Calculated properties

Calculations on a (010)-oriented surface of orthorhombic Pd$_5$PtGeSi$_2$ in No. 38 (11.2 Å film) with HSE12s yield a calculated energy gap of 0.00 eV. Calculations on Ca2In3 in Fdd2 with DFT-r2SCAN yield a calculated energy gap of 0.00 eV. Calculations on tetragonal SnCd$_2$SiAs$_4$ in No. 82 with DFT-HSE06 yield a calculated energy gap of 0.93 eV. With optPBE-vdW, we obtain for Nb16ZrV in C2/m a calculated energy gap of 0.00 eV. With rev-vdW-DF2, we obtain for an atomically thin sheet of orthorhombic GaSeF in No. 58 (1 layer) a calculated energy gap of 2.90 eV. Calculations on a (100)-oriented slab of CuBaGe$_3$ (about 9 Å thick (on the ordered crystal's own axes), with Pt for the outermost Cu) with HSE12+SOC yield a calculated energy gap of 0.00 eV. Measurements on bulk SnPd2Y (D0_3 (BiF3 type), Fm-3m) find a band gap of 0 eV (a metal, no gap). With r2SCAN+SOC, we obtain for a (10-10)-oriented surface of hexagonal SnPd$_2$Y in No. 194 (3.9 Å film) a calculated energy gap of 0.00 eV. Calculations on a (001)-oriented surface of tetragonal CrBaS$_2$ in No. 129 (9.0 Å film) with PBEsol+DMFT yield a calculated energy gap of 0.00 eV. With optB88-vdW, we obtain for NaLi3Ca4Tl4Sn4 in P-43m (remark: doubtful: the gap is so narrow that the bands may be crossed or inverted) a calculated energy gap of 0.10 eV. Calculations on the (100) surface of HfNb2Ga2 in P4/mbm (10.5 Å film) with DFT-HSE06 yield a calculated energy gap of 0.00 eV. With DFT (LDA), we obtain for an atomically thin sheet of monoclinic InAt$_3$ in No. 12 (1 layer) a calculated energy gap of 1.36 eV. With DFT-HSE06, we obtain for a (10-10)-oriented surface of hexagonal AlCu$_2$Ti in No. 194 (7.1 Å film) a calculated energy gap of 0.00 eV. With HSEsol, we obtain for a (110)-oriented surface of tetragonal aluminium monoxycarbide in No. 122 (7.8 Å film) a calculated energy gap of 1.94 eV. With DFT-HSE06, we obtain for CoPt2 in P-62m a calculated energy gap of 0.00 eV. With DFT-HSE06, we obtain for tetragonal PbSnLa$_2$O$_2$ in No. 99 a calculated energy gap of 0.00 eV. Calculations on monoclinic Zn$_2$Pt$_2$Ti in No. 12 with HSEsol yield a calculated energy gap of 0.00 eV.